| Formula | Space group | System | Theory | Remark | Net moment [μB per atom] |
|---|---|---|---|---|---|
| tetragonal HfCo4Ge3 | I4/mmm | - | HSE | doubtful: it relaxed to a cell whose proportions differ from the given one's by over 8% | 0.48 |
| tetragonal MnCo2Pt9 | P4/mmm | - | GGA-PBEsol | - | 0.82 |
| Pu2Rh2In | P4/mbm | +2.4% uniaxial strain along [100] | GGA-PBEsol | - | 1.96 |
| MnBSbO | Pmc21 | on the lattice of MnBAsO | GGA-PBEsol | - | 0.00 |